wurtzite gallium(III) nitride [P6₃mc], fluorine–calcium complex (Fᵢ–Ca_{Ga}), charge -1, spin 1/2, about C1 symmetry, nucleus: Ga with 4 N at 1.93 to 1.95 Å, 4.5 Å from the atom with the most spin by PBEsol on HSE06 geometries -> ⁶⁹Ga quadrupole coupling constant -5.07 MHz, integrated spin magnetization in the atom's Voronoi volume 0.010 electrons